[LAK on r2SCAN geometries] non-crystalline InGaZnO4 formed by cooling at 270 kelvin per picosecond, Zn atom (bonded to 5 O; 3.59 Å from the defect) at interstitial H (charge -1; as H on metal; nearest metals In at 1.8 Å, In at 2.8 Å, Zn at 3.1 Å, Ga at 3.1 Å and Zn at 3.3 Å) (remark: such values missed their lab check; a learned potential made the glass; usually not the lowest form at this charge): quadrupole coupling C_Q of ⁶⁷Zn = 25.4 MHz